DFT results

FrCsPb2F6 (space group Fm-3m) | B3LYP | calculated E_g (direct): 4.521 eV